Computed values

DFT (r2SCAN) gives K2Cu2SnTe4 in Fmm2 an electronic permittivity by r2SCAN of 10.58.

DFT (r2SCAN) predicts that MgHg<sub>2</sub>Te<sub>3</sub> in P3m1 has an electronic permittivity by r2SCAN of 10.80.